Simulation summary

Within rev-vdW-DF2//r2SCAN+rVV10, the reaction Al* + 3 F* + 3 SiCl4(g) → AlCl3(g) + 3 SiFCl3(g) at the added Al atom (originally bonded to 5 F) on AlF3/α-AlF3(01-12) with one AlF3 unit added (1.92 nm² cell) (remark: r2SCAN+rVV10 missed its lab check on which materials etch) is found to have a ΔE_rxn per atom removed (overall reaction) of 2.13 eV.

The reaction Hf* + 4 F* + 3 Al(CH3)3(g) → HfF(CH3)3(g) + 3 AlF(CH3)2(g) at the added Hf atom (originally bonded to 6 F) on (100) HfF4 with one additional HfF4 unit (1.52 nm² cell) was studied in HSE06-D3(BJ)//r2SCAN+rVV10 (remark: r2SCAN+rVV10 missed its lab check on which materials etch), where its ΔE_rxn per atom removed (overall reaction) equals 2.43 eV.

The etch reaction ZrF4(s) + HNMe2(g) → ZrF3(NMe2)(g) + HF(g) of bulk ZrF4 (C2/c) was studied in rev-vdW-DF2//r2SCAN+rVV10 (remark: only r2SCAN+rVV10 has a lab check's verdict), where its ΔE_rxn per atom removed (overall reaction) equals 2.97 eV.

The reaction Hf* + 4 F* + 4 Hhfac(g) → Hf vacancy + Hf(hfac)4(g) + 4 HF(g) at a top Hf atom (originally bonded to 6 F) on a-HfOF2 (1.39 nm² cell) was studied in HSE06-D3(BJ)//r2SCAN+rVV10 (remark: r2SCAN+rVV10 missed its lab check on which materials etch; one site of one small amorphous model), where its ΔE_rxn per atom removed (overall reaction) equals 2.02 eV.

Within HSE06-D3(BJ)//r2SCAN+rVV10, the reaction Zn* + 2 F* + CH4(g) → ZnF(CH3)(g) + HF(g) at the added Zn atom (originally bonded to 5 F) on (110) ZnF2 with one additional ZnF2 unit (1.65 nm² cell) (remark: r2SCAN+rVV10 missed its lab check on which materials etch) is found to have a ΔE_rxn per atom removed (overall reaction) of 2.71 eV.

The reaction Cd* + 2 F* + SiCl4(g) → Cd vacancy + CdFCl(g) + SiFCl3(g) at a top Cd atom (originally bonded to 7 F) on CdF2 (111) surface (1.50 nm² cell) was studied in r2SCAN+rVV10 (remark: this method missed its lab check on which materials etch), where its ΔE_rxn per atom removed (overall reaction) equals 3.40 eV.

Within RPBE//r2SCAN+rVV10, the reaction Ni* + 2 F* + 2 HCl(g) → Ni vacancy + NiCl2(g) + 2 HF(g) at a top Ni atom (originally bonded to 5 F) on NiF2(110) (1.20 nm² cell) (remark: r2SCAN+rVV10 missed its lab check on which materials etch) is found to have a ΔE_rxn per atom removed (overall reaction) of 1.60 eV.

The reaction Mg* + 2 Cl* + CO(g) → Mg vacancy + MgCl2(CO)(g) at a top Mg atom (originally bonded to 5 Cl) on MgCl2 (10-14) surface (1.56 nm² cell) was studied in r2SCAN+rVV10 (remark: not checked against measurements), where its ΔE_rxn per atom removed (overall reaction) equals 2.90 eV.